Calculated properties

Task: estimate the r2SCAN+rVV10 result for Rb2TcBr5F (I4mm).
Answer: minimum Tc–F interatomic distance 1.94 angstrom, minimum Tc–Br interatomic distance 2.50 angstrom and minimum Rb–Br interatomic distance 3.61 angstrom

Task: estimate the r2SCAN result for monoclinic Ni6CuAl3 (#11).
Answer: minimum Ni–Al interatomic distance 2.40 angstrom, minimum Ni–Cu interatomic distance 2.44 angstrom and minimum Ni–Ni interatomic distance 2.45 angstrom

Q: What does r2SCAN give for La5O4(TeO3)2Cl3 (C2/m)?
A: The minimum Te–O interatomic distance is 1.85 angstrom, the minimum La–O interatomic distance is 2.32 angstrom and the minimum La–Cl interatomic distance is 3.07 angstrom.

Task: estimate the r2SCAN+rVV10 result for tetragonal Na2BaSnTe4 (#121).
Answer: minimum Sn–Te interatomic distance 2.77 angstrom, minimum Na–Te interatomic distance 3.24 angstrom and minimum Ba–Te interatomic distance 3.55 angstrom

Q: What does r2SCAN give for Y2CoPt4Ga3 (P-4m2)?
A: The minimum Pt–Ga interatomic distance is 2.44 angstrom, the minimum Co–Pt interatomic distance is 2.53 angstrom and the minimum Y–Pt interatomic distance is 3.10 angstrom.

Q: What does r2SCAN give for orthorhombic YCoH4 (#63)?
A: The minimum Co–H interatomic distance is 1.63 angstrom and the minimum Y–H interatomic distance is 2.26 angstrom.

Task: estimate the r2SCAN result for tetragonal SrPt2Sb2 (#139).
Answer: minimum Pt–Sb interatomic distance 2.66 angstrom and minimum Sr–Pt interatomic distance 3.58 angstrom

Task: estimate the r2SCAN result for rhombohedral Nb2CuAl3 (#166).
Answer: minimum Cu–Al interatomic distance 2.48 angstrom and minimum Nb–Nb interatomic distance 2.90 angstrom

Task: estimate the r2SCAN result for orthorhombic MgAgAu (#63).
Answer: minimum Ag–Ag interatomic distance 2.84 angstrom and minimum Mg–Au interatomic distance 2.84 angstrom

Task: estimate the r2SCAN result for rhombohedral Pd2CuAu (#166).
Answer: minimum Pd–Cu interatomic distance 2.60 angstrom and minimum Au–Au interatomic distance 2.79 angstrom

Q: What does r2SCAN give for tetragonal Sc4MgPd3 (#123)?
A: The minimum Sc–Pd interatomic distance is 2.86 angstrom and the minimum Sc–Mg interatomic distance is 2.94 angstrom.

Task: estimate the r2SCAN result for tetragonal La2PdAu3Zn4 (#115).
Answer: minimum Au–Zn interatomic distance 2.53 angstrom, minimum Pd–Zn interatomic distance 2.55 angstrom and minimum La–Pd interatomic distance 3.35 angstrom

Q: What does r2SCAN give for Sc12Ni5Sn (Immm)?
A: The minimum Ni–Ni interatomic distance is 2.37 angstrom, the minimum Sc–Ni interatomic distance is 2.46 angstrom and the minimum Sc–Sn interatomic distance is 3.10 angstrom.

Q: What does r2SCAN+U give for K4Co3F12 (C2/m)?
A: The minimum Co–F interatomic distance is 1.84 angstrom and the minimum K–F interatomic distance is 2.65 angstrom.

Task: estimate the r2SCAN+U+rVV10 result for monoclinic CsCaMnCl6 (#5).
Answer: minimum Mn–Cl interatomic distance 2.31 angstrom, minimum Ca–Cl interatomic distance 2.65 angstrom and minimum Cs–Cl interatomic distance 3.42 angstrom

Q: What does r2SCAN give for tetragonal Y5AgAu2 (#140)?
A: The minimum Y–Au interatomic distance is 2.97 angstrom and the minimum Y–Ag interatomic distance is 3.19 angstrom.

Q: What does r2SCAN+rVV10 give for monoclinic TlPdCl6 (#12)?
A: The minimum Pd–Cl interatomic distance is 2.33 angstrom and the minimum Tl–Cl interatomic distance is 2.55 angstrom.

Q: What does r2SCAN give for hexagonal Ta4AuC2P (#187)?
A: The minimum Ta–C interatomic distance is 2.17 angstrom, the minimum Ta–P interatomic distance is 2.54 angstrom and the minimum Ta–Au interatomic distance is 2.88 angstrom.

Task: estimate the r2SCAN+rVV10 result for monoclinic C10H12O4 (#14).
Answer: minimum C–H interatomic distance 1.09 angstrom, minimum C–O interatomic distance 1.20 angstrom and minimum C–C interatomic distance 1.50 angstrom

Q: What does r2SCAN give for hexagonal Zr10In3Sb3 (#189)?
A: The minimum Zr–Zr interatomic distance is 2.88 angstrom, the minimum Zr–In interatomic distance is 2.92 angstrom and the minimum Zr–Sb interatomic distance is 2.92 angstrom.

Task: estimate the r2SCAN result for trigonal Hf6ON (#163).
Answer: minimum Hf–N interatomic distance 2.22 angstrom and minimum Hf–O interatomic distance 2.26 angstrom

Task: estimate the r2SCAN result for rhombohedral Cs2AcU3O12 (#166).
Answer: minimum U–O interatomic distance 1.93 angstrom, minimum Ac–O interatomic distance 2.58 angstrom and minimum Cs–O interatomic distance 3.12 angstrom

Task: estimate the r2SCAN result for hexagonal Ir2ZrSn (#194).
Answer: minimum Ir–Ir interatomic distance 2.67 angstrom, minimum Ir–Sn interatomic distance 2.67 angstrom and minimum Ir–Zr interatomic distance 2.86 angstrom

Q: What does r2SCAN+U give for monoclinic Np2O4F (#12)?
A: The minimum Np–O interatomic distance is 2.21 angstrom and the minimum Np–F interatomic distance is 2.27 angstrom.